Calculated properties

Calculations on Al3Cu2AgO6 (C2/m) (-1.5% biaxial strain in the (001) plane) with DFT-PBEsol yield a calculated band gap E_g of 1.74 eV. Calculations on Cd2Sb2Te5 (P-3m1) (+2.25% uniaxial strain along [11-20]) with PBE+D3(BJ) yield a calculated band gap E_g of 0.00 eV. Experiment gives unstrained Sn2SiS4 (monoclinic, P21/c) a band gap of 2.0 eV. With HSE06@PBE, we obtain for Sn2SiS4 (P21/c) (+3% uniaxial strain along [010]) a calculated band gap E_g of 2.58 eV. Calculations on NbTaO5 (Pmc21) with DFT-PBE yield a calculated band gap E_g of 2.73 eV. Calculations on GaScO3 (Pnma) with hybrid DFT (HSE06) yield a calculated band gap E_g of 6.15 eV. Calculations on ordered Ge0.5Si0.5O2 (C2) (on the lattice of SnSiO4) with DFT-PBE yield a calculated band gap E_g of 3.14 eV. Calculations on Al6AsSb5 (Cm) with PBE0 yield a calculated band gap E_g of 2.20 eV. Calculations on a 2D sheet of indium monosulfide (+1.6% uniaxial strain in its plane, at right angles to a shortest lattice vector) with PBEsol+D3(BJ) yield a calculated band gap E_g of 1.53 eV. Calculations on a sheet of Hg2Ga2SSe3 (on the lattice of In2Ga2SSe3) with hybrid DFT (HSE06) yield a calculated band gap E_g of 0.00 eV. Experiment gives unstrained GaAs (phase not stated) a band gap of 1.43 eV (E0 gap). With PBEsol0, we obtain for wurtzite gallium arsenide (+1.2% biaxial strain in the (0001) plane) a calculated band gap E_g of 1.54 eV. Experimentally, unstrained CsAuI3 (mixed-valence double perovskite, I4/mmm) has a band gap of 1.31 eV (direct). With DFT (r2SCAN), we obtain for tetragonal CsAuI3 (I4/mmm) (-1.2% biaxial strain in the (100) plane) a calculated band gap E_g of 0.79 eV. Calculations on Si8C7Ge (Pm) (+1.2% uniaxial strain along [001]) with DFT (r2SCAN) yield a calculated band gap E_g of 0.00 eV.